compound & space group & case & method & remark & E$_{surf}$ [J m-2] & experiment \\
\hline
MgRuNiAl & F-43m & (110) surface, 4.2 Å film & r2SCAN+rVV10 & - & 2.0 & - \\
Ti$_{3}$Cu$_{4}$Al$_{2}$ & P$\bar{3}$m1 & (11$\bar{2}$0) surface plane, 6.4 Å film & EAM (force field) & - & 1.4 & - \\
LaPtAs & I41md & (110) surface, 8.9 Å film & r2SCAN & - & 1.0 & - \\
Au & Fm-3m & (10-10) surface, 11.1 Å film & LDA & doubtful: it includes the strain energy of another functional's geometry & 1.3 & Au (Fm-3m): mean surface energy 1.39 J/m² (polycrystal) \\
CsRbCaCl$_{4}$ & I4mm & (100) surface plane, 5.3 Å film & GAM & doubtful: it includes the strain energy of another functional's geometry & 0.2 & - \\
ReFeP & Pnma & (010) surface plane, 5.6 Å film & LDA & doubtful: it includes the strain energy of another functional's geometry & 3.5 & - \\
ScNi5Al4 & P4/mmm & (110) surface, 6.1 Å film & LDA & doubtful: it includes the strain energy of another functional's geometry & 1.9 & - \\
In$_{3}$PAs$_{2}$ & I$\bar{4}$m2 & (100) surface plane, 6.4 Å film & r2SCAN & - & 0.7 & - \\
K$_{2}$CdSbH & P2$_{1}$/m & (100) surface plane, 7.1 Å film & LDA & - & 0.2 & - \\
Cu$_{2}$HgSiSSe$_{3}$ & Cm & (010) surface plane, 8.0 Å film & LDA & - & 0.7 & - \\
Ca2Ni2GaC & Immm & (100) surface, 8.0 Å film & r2SCAN & - & 1.4 & - \\
BaPdAg$_{2}$Ga$_{4}$ & R$\bar{3}$m & (10$\bar{1}$0) surface plane, 5.1 Å film & r2SCAN & - & 0.7 & - \\